Calculated properties

ordered MgS0.25Se0.75 (Pm-3m), -0.8% uniaxial strain along [110] by PET-OMAD-S (machine-learned potential) → strain energy 0.432 meV per atom, tension-positive uniaxial stress -0.876 GPa
AuPt2 (I4/mmm), on the lattice of Pt2Pd by PBEsol → bulk resistivity at room temperature 7.4 micro-ohm cm
MgPt5 (Cmmm) by MACE-MPA-0 (machine-learned potential) → Voigt–Reuss–Hill shear modulus 75.33 GPa, Hill-averaged Young's modulus 200.8 GPa, ν_VRH 0.333, v_L (polycrystal) 4.097 km s⁻¹, S-wave velocity of the polycrystalline material 2.052 km s⁻¹, Θ_D (elastic) 275.1 K
GaMg2 (P63/mmc) by PBEsol → theoretical bandgap energy 0.00 eV
CaCo2Ge2 (I4/mmm), on the lattice of BaCo2Ge2 by PBEsol → mean density of states in a window of roughly ±0.2 eV centred on E_F 0.414 states/eV per atom
CoTi3 (Immm) by r2SCAN-L → volume per atom 14.8 A^3/atom
IrSiTa (F-43m), -1.5% uniaxial strain along [111] by PET-MAD-S 1.6 (machine-learned potential) → strain energy 3.408 meV per atom, tension-positive uniaxial stress -4.259 GPa
Ag2HgPbS2Te2 (Fmm2) by PET-OMAD-S (machine-learned potential) → lowest optical phonon frequency at Γ (imaginary shown as negative) 23.13 1/cm